Calculations on orthorhombic GaBr (space group Cmcm) with optB86b-vdW yield a volume per atom of 27.2 Å³/atom.
With r2SCAN meta-GGA, we obtain for the (0001) rhombohedral Zn7Ta6 surface (space group R-3m) a surface energy of 2.25 J/m2.
With HSE06 hybrid DFT, we obtain for orthorhombic TiGa2O5 (space group Cmcm) a computed direct band gap of 4.72 eV and a computed band gap with SOC of 4.63 eV.
Calculations on rhombohedral Nb15Sr24SbO64 (space group R3m) with r2SCAN meta-GGA yield a formation energy from the elements of -3.09 eV/atom.
Calculations on orthorhombic Bi2CoY6 (space group Imm2) with r2SCAN+rVV10 yield a maximum local magnetic moment of 1.48 μ_B, a volume magnetization μ_0M of 0.18 T, an abs(P(E_F)) of 32 % and a min(E_non-FM) − E_FM of -19 meV per magnetic atom.
With r2SCAN meta-GGA, we obtain for monoclinic Ru2Mg3O7 (space group C2/m) a mass per unit volume of 4.64 g/cc, a signed distance to the hull of all other phases (positive above) of 494 meV atom⁻¹ and a cohesive energy of the solid of 4.72 eV/atom.
With r2SCAN meta-GGA, we obtain for the (100) cubic BeHg3Te4 surface (space group P-43m) an ionisation energy of 5.21 eV.
With r2SCAN+U, we obtain for ZnFeTi(PO4)3 (space group R3c) a mass per unit volume of 3.48 g/cc and a signed distance to the hull of all other phases (positive above) of 9 meV atom⁻¹.
With r2SCAN meta-GGA, we obtain for orthorhombic Pd3SrO6 (space group Cmmm) a rigidity modulus of 64 GPa and a Young's modulus of elasticity of 170 GPa.
With r2SCAN meta-GGA, we obtain for a neutral O vacancy defect in Al2MgO4 spinel (space group Fd-3m) (μ_O at the O-rich limit) a defect formation enthalpy ΔH_f of 7.23 eV.
Calculations on orthorhombic VRbO3 (space group Pbcm) with r2SCAN+U yield a formation energy from the elements of -2.43 eV/atom.
Calculations on tetragonal Ni2Se (space group P4/nmm) with r2SCAN meta-GGA yield a volume per atom of 12.9 Å³/atom.
Calculations on the (123) tetragonal AlAu2BO4 surface (space group I-4) with r2SCAN meta-GGA yield a surface energy of 0.21 J/m2.
Calculations on ScAl3N4 (space group Cm) with r2SCAN meta-GGA yield an electronic dielectric permittivity ε_el (r2SCAN meta-GGA) of 4.81.
Calculations on RbPr2Te3 (space group P-3m1) with r2SCAN+rVV10 yield an A({0001})/A_total from the Wulff construction of 8.6 %.
Calculations on monoclinic SnHgS (space group P21/m) with r2SCAN+rVV10 yield a crystal elongation from the Wulff construction of 1.62, an equilibrium morphology flatness of 1.041, a largest {hkl} Wulff area fraction of 25 %, a weighted surface energy γ̄ (Wulff shape) of 0.29 J/m2, an energy of formation for a particle 5 nanometres in size of -0.190 eV/atom and a Wulff crystal sphericity of 0.91.
Calculations on the (101) η-Ta2N3 surface with GGA-PBEsol yield an E_vac − E_F of 5.19 eV.
Calculations on Tl on Ge's site in SnGeTe2 (space group Pm) with a hydrogen-like model (on r2SCAN+rVV10's band mass) (remark: a hydrogen-like estimate) yield an acceptor level above the VBM of 0.00 eV and an ionisation energy of the defect's deepest level with respect to the closer band edge of 0.00 eV.
With r2SCAN meta-GGA, we obtain for stannite GaZn2CuSe4 (gap: HSE06, wavelength: 589, thickness: 500) a computed Kane energy E_P of the lowest direct interband transition of 2.34 eV.
Calculations on gamma-brass Cd8Ag5 with r2SCAN+rVV10 yield a mass per unit volume of 9.72 g/cc, a signed distance to the hull of all other phases (positive above) of -5 meV atom⁻¹, a cohesive energy of the solid of 2.11 eV/atom and a DOS at E_F of 0.14 per eV per atom.
Calculations on the (001) tetragonal Ag2Mg3 surface (space group I4/mmm) (slab: large) with RPBE yield a RPBE ΔE_ads(*H) of 0.07 eV, a RPBE adsorption energy of CO of -0.35 eV and a DFT-RPBE adsorption energy of atomic hydrogen minus that of CO of 0.42 eV.
With r2SCAN meta-GGA, we obtain for the (111) tetragonal LaKTe4 surface (space group P4/nbm) a surface energy of 0.37 J/m2.
With r2SCAN+rVV10, we obtain for orthorhombic ZrGeTe3 (space group Pnma) a mass per unit volume of 5.69 g/cc, a signed distance to the hull of all other phases (positive above) of 57 meV atom⁻¹ and a cohesive energy of the solid of 4.11 eV/atom.
With HSEsol, we obtain for Ag3PO4 (space group P-43n) a net magnetic moment μ of 0.00 μ_B/atom.